{"formula": "monolayer H-MoTe2 on a polar monolayer of α-In2Se3", "case": "2×2 on √3×√3 cells, rotated by 30°, the polar layer strained to fit, as the polar layer's dipole switches from away from H-MoTe2 to toward it", "xc": "optB86b-vdW", "remark": "not checked against measurements; rough, as the gap is nearly or fully closed", "change in the vacuum electrostatic potential offset V_top − V_bottom [V]": 1.891}
{"formula": "vertical heterostructure of one SnSe2 monolayer on one polar α-In2Se3-type In2Te3 monolayer", "case": "2×2/√3×√3 supercell rotated by 30°, polar layer strained to match, change as the dipole flips from pointing away from SnSe2 to pointing toward it", "xc": "rev-vdW-DF2", "remark": "not checked against measurements; rough, as the gap is nearly or fully closed", "change in the vacuum electrostatic potential offset V_top − V_bottom [V]": 1.259, "shift in mean atomic-site electrostatic potential of SnSe2 with respect to that of the polar layer [V]": 0.471}